| crystal | case | method | remark | shortest pseudocubic lattice parameter [Å] | median of the three pseudocubic lattice parameters [Å] | longest pseudocubic lattice constant [Å] |
|---|---|---|---|---|---|---|
| Al/Gd co-doped Hf₀.₅Zr₀.₅O₂ (3.12/3.12 cat.%, antipolar o-phase, Pbca) with 1.56% of its O sites vacant for charge balance | 0 GPa, Hf₁₅Zr₁₅AlGdO₆₃ quasirandom supercell, single configuration | r2SCAN+rVV10 | not checked against measurements | 5.019 | 5.076 | 5.235 |
| antipolar orthorhombic (Pbca) Hf0.5Zr0.5O2 with Ge on 6.25% of the cation sites and Ce on 6.25% of the cation sites | stress-free, one quasi-random Hf14Zr14Ge2Ce2O64 cell | r2SCAN+rVV10 | not checked against measurements | 5.030 | 5.076 | 5.231 |
| P42/nmc tetragonal ZrO₂ containing 6.25% calcium and 12.5% niobium on the metal sites | 0 GPa, Zr₂₆Nb₄Ca₂O₆₄ quasirandom supercell, single configuration | r²SCAN | not checked against measurements; the tetragonal cell has distorted in this method | 5.094 | 5.111 | 5.308 |
| tetragonal (P42/nmc) ZrO2 with Mg on 6.25% of the cation sites and W on 6.25% of the cation sites | stress-free, one quasi-random Zr28Mg2W2O64 cell | GGA-PBEsol | not checked against measurements; the tetragonal cell is distorted, and is tetragonal only on average | 5.062 | 5.071 | 5.230 |